{"compound": "Sr5Ga2As", "space_group": "I4/mcm, #140", "method": "r2SCAN", "average QTAIM atomic volume of Sr [Å3]": 24.3, "average QTAIM atomic volume of Ga [Å3]": 42.5, "average QTAIM atomic volume of As [Å3]": 53.0}
{"compound": "BaLaMg10", "space_group": "Pmmm, #47", "method": "r2SCAN", "energy width ΔE of the hyperbolic window [eV]": 0.00, "average interband contribution to Im(ε) in the 800–2500 nm range": 41}
{"compound": "C14H26N2O10", "space_group": "P1, #1", "method": "r²SCAN + SOC", "spin-orbit-induced spin splitting in the valence band [meV]": 0.00, "spin splitting of the conduction band [meV]": 0.00}
{"compound": "NaCeGa4S8", "space_group": "Fddd", "method": "r2SCAN", "E_form [eV per atom]": -1.22}